HSE06+D3 gives beta-TeO2 [Pbca] (-4.5% biaxial strain in the (001) plane) a longest Te bond length in the first coordination shell of 2.119 Å and an ε⊥ (normal to the (001) plane) of 3.973 %.
r2SCAN predicts that PdSiTe [Pca2_1] (+3% biaxial strain in the (100) plane) has a longest Te bond length in the first coordination shell of 2.940 Å and an ε⊥ (normal to the (100) plane) of -1.706 %.
r2SCAN+D3(BJ) predicts that SbTeSe4 [C2/c] (-0.75% biaxial strain in the (001) plane) has a longest Te bond length in the first coordination shell of 2.804 Å and an ε⊥ (normal to the (001) plane) of 0.667 %.
r2SCAN predicts that Pd2TeSeS2 [P1] (-0.5% biaxial strain in the (001) plane) has a longest Te bond length in the first coordination shell of 2.584 Å and an ε⊥ (normal to the (001) plane) of 0.944 %.
r2SCAN+D3(BJ) predicts that InGa5Te3Se3 [Cm] (-0.5% biaxial strain in the (001) plane) has a longest Te bond length in the first coordination shell of 2.814 Å and an ε⊥ (normal to the (001) plane) of 0.083 %.
r2SCAN+D3(BJ) predicts that C2N2Te3 [Pnma] (+2.4% biaxial strain in the (100) plane) has a longest Te bond length in the first coordination shell of 2.735 Å and an ε⊥ (normal to the (100) plane) of -1.752 %.
r2SCAN+rVV10 predicts that ordered MoTe1.75Se0.25 [Cm] (-3.6% biaxial strain in the (100) plane) has a longest Te bond length in the first coordination shell of 2.709 Å and an ε⊥ (normal to the (100) plane) of 1.970 %.
r2SCAN gives ordered Be2MgSe0.5Te2.5 [Cm] (at 2 GPa) a longest Te bond length in the first coordination shell of 2.740 Å and a ΔV/V0 of -3.489 %.
r2SCAN+D3(BJ) gives Sb2STe2 [Cm] (at 1.5 GPa) a longest Te bond length in the first coordination shell of 3.266 Å and a ΔV/V0 of -5.751 %.
HSE06 gives PbSnTeSe [Pmm2] (-0.5% uniaxial strain along [100]) a longest Te bond length in the first coordination shell of 3.297 Å and a mean transverse normal strain of 0.173 %.
HSE06+D3 predicts that C6H8B2Te4 [P-1] (at 1 GPa) has a longest Te bond length in the first coordination shell of 1.668 Å and a ΔV/V0 of -12.14 %.
r2SCAN+D3(BJ) predicts that SeTe [C2/m] (+1% biaxial strain in the (001) plane) has a longest Te bond length in the first coordination shell of 3.011 Å and an ε⊥ (normal to the (001) plane) of -1.664 %.
r2SCAN gives ordered Mg0.25Cd0.25Zn0.25Hg0.25Te [Pmm2] (-2% uniaxial strain along [010]) a longest Te bond length in the first coordination shell of 2.831 Å and a mean transverse normal strain of 0.629 %.
r2SCAN+D3(BJ) gives ordered Hf0.8Zr0.2S1.6Te0.4 [C2/m] (at 2 GPa) a longest Te bond length in the first coordination shell of 2.848 Å and a ΔV/V0 of -6.988 %.
HSE06 gives ordered KInS1.5Te0.5 [C2] (+2% biaxial strain in the (010) plane) a longest Te bond length in the first coordination shell of 2.815 Å and an ε⊥ (normal to the (010) plane) of -1.494 %.
HSE06 gives ordered Zn0.75Hg0.25S0.75Te0.125Se0.125 [Imm2] (+0.8% biaxial strain in the (001) plane) a longest Te bond length in the first coordination shell of 2.606 Å and an ε⊥ (normal to the (001) plane) of -0.979 %.